Calculated properties

According to DFT (PBE), monoclinic TiVO4 [#8] (+3% [010] uniaxial strain) has a longest Ti bond length in the first coordination shell of 2.140 Å and an average transverse strain of -0.802 %.
At the DFT (PBEsol) level, orthorhombic KLaTi2O6 [#38] (+2% [100] uniaxial strain) shows a longest Ti bond length in the first coordination shell of 2.052 Å and an average transverse strain of -0.561 %.
At the DFT (PBE) level, orthorhombic ordered Zr0.5Ti0.5O2 [#65] (+0.75% [001] uniaxial strain) shows a longest Ti bond length in the first coordination shell of 2.018 Å and an average transverse strain of -0.253 %.
At the DFT (PBE) level, orthorhombic Hf2TiNbN4 [#31] shows a longest Ti bond length in the first coordination shell of 2.255 Å.
According to DFT (PBE), orthorhombic ordered Hf0.5Ti0.5O2 [#31] (at 2 GPa) has a longest Ti bond length in the first coordination shell of 2.025 Å and a relative volume change of -0.941 %.
At the DFT (r2SCAN) level, orthorhombic ordered Zr0.25Ti0.75Si2 [#38] (+0.8% [010] uniaxial strain) shows a longest Ti bond length in the first coordination shell of 2.968 Å and an average transverse strain of -0.207 %.
According to DFT (PBEsol), orthorhombic TiWSi4 [#38] (+2% [100] uniaxial strain) has a longest Ti bond length in the first coordination shell of 2.686 Å and an average transverse strain of -0.685 %.
According to DFT (PBE), monoclinic TiMoH [#8] ((100) biaxial strain, ε = -0.8%) has a longest Ti bond length in the first coordination shell of 1.895 Å and a perpendicular strain ε⊥ along the (100) normal of 0.488 %.
At the DFT (LDA) level, bronze-phase TiO2 ((001) biaxial strain, ε = -3%) shows a longest Ti bond length in the first coordination shell of 2.118 Å and a perpendicular strain ε⊥ along the (001) normal of 2.760 %.
According to DFT (PBE), orthorhombic WTiO4 [#65] (-1% [100] uniaxial strain) has a longest Ti bond length in the first coordination shell of 2.023 Å and an average transverse strain of 0.199 %.
At the DFT (PBEsol) level, monoclinic TiW2NbO8 [#10] ((010) biaxial strain, ε = +2%) shows a longest Ti bond length in the first coordination shell of 2.050 Å and a perpendicular strain ε⊥ along the (010) normal of -1.575 %.
According to DFT (r2SCAN), monoclinic Ti4NbN5 [#12] ((010) biaxial strain, ε = +2%) has a longest Ti bond length in the first coordination shell of 2.189 Å and a perpendicular strain ε⊥ along the (010) normal of -1.308 %.
According to DFT (PBE), orthorhombic Ti8BiO7 [#65] ((001) biaxial strain, ε = -1.2%) has a longest Ti bond length in the first coordination shell of 2.088 Å and a perpendicular strain ε⊥ along the (001) normal of 0.800 %.
According to DFT (r2SCAN), orthorhombic Ba2SrTi3O9 [#65] (at 12 GPa) has a longest Ti bond length in the first coordination shell of 1.966 Å and a relative volume change of -5.621 %.
According to DFT (PBE), orthorhombic HfZrTi2O8 [#21] ((001) biaxial strain, ε = +3%) has a longest Ti bond length in the first coordination shell of 2.018 Å and a perpendicular strain ε⊥ along the (001) normal of -3.489 %.
At the DFT (PBEsol) level, orthorhombic HfWTi2O8 [#25] ((001) biaxial strain, ε = -1.5%) shows a longest Ti bond length in the first coordination shell of 2.009 Å and a perpendicular strain ε⊥ along the (001) normal of 2.559 %.
At the DFT (PBEsol) level, orthorhombic TiPdSi2 [#26] (-3.6% [001] uniaxial strain) shows a longest Ti bond length in the first coordination shell of 2.778 Å and an average transverse strain of 1.226 %.
At the DFT (PBE) level, Hf3ZrTiN5 [Imm2] shows a longest Ti bond length in the first coordination shell of 2.251 Å.
According to DFT (PBE), orthorhombic Pb2HfTiS6 [#25] (at 6 GPa) has a longest Ti bond length in the first coordination shell of 2.441 Å and a relative volume change of -13.63 %.
At the DFT (PBEsol) level, LiTiV2O6 [Cm] (-2.4% biaxial strain in the (100) plane) shows a longest Ti bond length in the first coordination shell of 2.097 Å and a perpendicular strain ε⊥ along the (100) normal of 1.914 %.
According to DFT (r2SCAN), orthorhombic Ti3Sn [#63] (-1% [010] uniaxial strain) has a longest Ti bond length in the first coordination shell of 3.026 Å and an average transverse strain of 0.337 %.
At the DFT (r2SCAN) level, TiNbCN [Cm] (-0.75% biaxial strain in the (001) plane) shows a longest Ti bond length in the first coordination shell of 2.192 Å and a perpendicular strain ε⊥ along the (001) normal of 0.503 %.
According to DFT (PBE), orthorhombic TiSi [#65] has a longest Ti bond length in the first coordination shell of 2.829 Å.
At the DFT (PBEsol) level, Ti3Ni3Al2 [Pm] (-2% uniaxial strain along [001]) shows a longest Ti bond length in the first coordination shell of 3.118 Å and an average transverse strain of 0.584 %.
According to DFT (PBE), C54 TiSi2 [Fddd] (-1.5% uniaxial strain along [001]) has a longest Ti bond length in the first coordination shell of 2.783 Å and an average transverse strain of 0.226 %.
At the DFT (PBEsol) level, Hf2TiNb2N5 [Immm] (+2.25% biaxial strain in the (010) plane) shows a longest Ti bond length in the first coordination shell of 2.195 Å and a perpendicular strain ε⊥ along the (010) normal of -0.788 %.
According to DFT (PBEsol), Ti2SiGe [Pmmm] (-0.8% uniaxial strain along [100]) has a longest Ti bond length in the first coordination shell of 2.887 Å and an average transverse strain of 0.337 %.
At the DFT (r2SCAN) level, orthorhombic ordered TiGe0.5Si1.5 [#21] (+0.75% [001] uniaxial strain) shows a longest Ti bond length in the first coordination shell of 2.812 Å and an average transverse strain of -0.125 %.
According to DFT (PBE), Ti2Si2N4SO [Cm] (-1% biaxial strain in the (001) plane) has a longest Ti bond length in the first coordination shell of 2.257 Å and a perpendicular strain ε⊥ along the (001) normal of 0.183 %.
According to DFT (PBEsol), orthorhombic TiTa [#65] has a longest Ti bond length in the first coordination shell of 2.807 Å.
At the DFT (PBE) level, orthorhombic HfZr2TiN4 [#25] (-0.75% [100] uniaxial strain) shows a longest Ti bond length in the first coordination shell of 2.260 Å and an average transverse strain of 0.205 %.
According to DFT (PBEsol), monoclinic Ca2TiPtO6 [#12] ((010) biaxial strain, ε = -1%) has a longest Ti bond length in the first coordination shell of 2.014 Å and a perpendicular strain ε⊥ along the (010) normal of 0.444 %.